DFT results

Zr8Co7Bi8 [Pm] by DFT-r2SCAN => modulus of rigidity 63 GPa, E-modulus 161 GPa
Ti$_3$TaO$_3$N [P$\bar{6}$2m, hexagonal] by DFT-r2SCAN => modulus of rigidity 154 GPa, E-modulus 382 GPa
CsScO$_2$ [Pbca, orthorhombic] by DFT-r2SCAN => modulus of rigidity 22 GPa, E-modulus 56 GPa
CuNbMo2Se6 [Cmc21] by r2SCAN+rVV10 => modulus of rigidity 40 GPa, E-modulus 102 GPa
TiAl3-type VPt$_3$ by DFT-r2SCAN => modulus of rigidity 119 GPa, E-modulus 309 GPa
SrSn3Nb8O24 [C2] by DFT-r2SCAN => modulus of rigidity 56 GPa, E-modulus 144 GPa
Rb2Pb2O3 [I213] by DFT-r2SCAN => modulus of rigidity 12 GPa, E-modulus 32 GPa
Hf3Re2In [P4/mmm] by DFT-r2SCAN => modulus of rigidity 81 GPa, E-modulus 208 GPa
Ir (iridium) by DFT-PBEsol => modulus of rigidity 245 GPa, E-modulus 606 GPa; vs experiment: shear modulus 209 GPa (fcc), Young's modulus 510 GPa
CaTi$_2$VSb$_4$ [Fmmm, orthorhombic] by DFT-r2SCAN => modulus of rigidity 50 GPa, E-modulus 120 GPa
pyrophyllite dehydroxylate (Al$_2$Si$_4$O$_{11}$) by r2SCAN+D4 => modulus of rigidity 37 GPa, E-modulus 90 GPa
orthorhombic CaHfO3 [Pnma] by r2SCAN+rVV10 => modulus of rigidity 102 GPa, E-modulus 256 GPa
PbCdTeO$_6$ [P312, trigonal] by DFT-r2SCAN => modulus of rigidity 42 GPa, E-modulus 113 GPa
Ni$_3$Ga$_2$Al [Cmmm, orthorhombic] by DFT-PBEsol => modulus of rigidity 60 GPa, E-modulus 161 GPa
Cu$_2$MgGeO$_4$ [P2/c, monoclinic] by DFT-r2SCAN => modulus of rigidity 67 GPa, E-modulus 174 GPa
LiTcP [P4/nmm, tetragonal] by DFT-r2SCAN => modulus of rigidity 37 GPa, E-modulus 97 GPa
LiAgCu$_2$HfTe$_2$S$_2$ [Cmm2, orthorhombic] by DFT-r2SCAN => modulus of rigidity 20 GPa, E-modulus 51 GPa
YSi$_3$ [P$\bar{6}$m2, hexagonal] by DFT-r2SCAN => modulus of rigidity 44 GPa, E-modulus 113 GPa
V$_5$ReSi$_2$ [P$\bar{4}$m2, tetragonal] by DFT-r2SCAN => modulus of rigidity 140 GPa, E-modulus 350 GPa
LuCo4B4 [P42/nmc] by DFT-r2SCAN => modulus of rigidity 116 GPa, E-modulus 301 GPa
In2(CN2)3 [P-31m] by DFT-r2SCAN => modulus of rigidity 26 GPa, E-modulus 68 GPa
ScGaS3 [Pnma] by r2SCAN+rVV10 => modulus of rigidity 22 GPa, E-modulus 55 GPa
WMo$_2$O$_6$ [P4$_2$/mnm, tetragonal] by r2SCAN+U => modulus of rigidity 79 GPa, E-modulus 210 GPa
Fe$_2$Ga$_5$N$_7$ [Imm2, orthorhombic] by DFT-r2SCAN => modulus of rigidity 93 GPa, E-modulus 240 GPa
ScZrCo$_2$Si$_2$ [Pmn2$_1$, orthorhombic] by DFT-r2SCAN => modulus of rigidity 91 GPa, E-modulus 226 GPa
Hf2RePt [Fm-3m] by DFT-r2SCAN => modulus of rigidity 66 GPa, E-modulus 178 GPa
HfWSi [Pnma, orthorhombic] by DFT-r2SCAN => modulus of rigidity 119 GPa, E-modulus 301 GPa
Ti$_2$CdN [P6$_3$/mmc, hexagonal] by DFT-r2SCAN => modulus of rigidity 92 GPa, E-modulus 227 GPa
TaAg$_3$Po$_4$ [P$\bar{4}$3m, cubic] by r2SCAN+rVV10 => modulus of rigidity 9 GPa, E-modulus 23 GPa
KCuZrTe$_3$ [Cmcm, orthorhombic] by r2SCAN+rVV10 => modulus of rigidity 18 GPa, E-modulus 46 GPa
Cs$_2$As$_6$Te [P1, triclinic] by r2SCAN+rVV10 => modulus of rigidity 6 GPa, E-modulus 14 GPa
Ba$_5$W$_4$O$_{15}$ [P$\bar{3}$m1, trigonal] by r2SCAN+rVV10 => modulus of rigidity 77 GPa, E-modulus 198 GPa